Computed values

Crystal  Symmetry  System  Method  Remark  Result  observed
LaFI2  No. 194  two-dimensional (2D) nanosheet, 4 monolayers  HSE06+D3  -  computed Eg (direct) 3.776 eV  -
Sc3O  P6322  (11-20) surface, 11.1 Å film  HSE12s  -  WF 3.0 eV  -
barium chromate(VI)  No. 88  molybdenum dopant on a chromium site, 1 in every 10 substituted  GGA-PBEsol  -  substitution energy -0.7 eV  -
YLuW2N6  No. 15  -  HSE  -  heat of formation -1.1 eV/atom  -
CoNiCu3  No. 107  -  PET-OMat-S (machine-learned potential)  without LO-TO splitting  highest Γ-point phonon frequency 274 cm⁻¹  -
Sc2Pd3Al  No. 164  indium dopant on an aluminum site, 1 in every 8 substituted  r2SCAN+SOC  doubtful: it includes the strain energy of another functional's geometry  substitution energy 0.3 eV  -
BaMg2Ge2  No. 139  lead dopant on a magnesium site, 1 in every 10 substituted  optB88-vdW  -  near-Fermi-level density of states (DOS, window half-width ≈ 0.4 eV) 0.406 states/eV per atom  -
δ-Al3Ni2  -  -  r²SCAN  -  lattice constant a 4.007 angstrom; unit-cell edge length c 4.861 angstrom; ρ_calc 4.872 g/cm3; mean nearest-neighbour distance 2.420 angstrom; average bond length from Ni to its 11 closest atoms 2.530 angstrom  a = 4.04, c = 4.9 Å (D5_13 type), density = 4.76 g/cm³ (hexagonal)
(100) ordered In0.8Al0.2P0.8Sb0.2 surface  No. 119  6.3-Å-thick slab  r²SCAN  -  near-Fermi-level density of states (DOS, window half-width ≈ 0.2 eV) 0.089 states/eV per atom  -
lithium hexatitanate  No. 12  tantalum dopant on a titanium site (site 2 of 3), 1 in every 12 substituted  vdW-DF2  -  total spin moment per cell 0.999 μB; largest local magnetic moment (spin contribution) 0.218 μB  -
La2Rh2Pd4B  P4/mmm  neutral Pd vacancy (13-fold site), 36-atom cell, from the pure elements  HSE  doubtful: it includes the strain energy of another functional's geometry  E_f 1.7 eV  -
ZrPtSe2Te2  No. 164  bismuth dopant on a platinum site, 1 in every 4 substituted  HSE  -  near-Fermi-level density of states (DOS, window half-width ≈ 0.4 eV) 0.237 states/eV per atom  -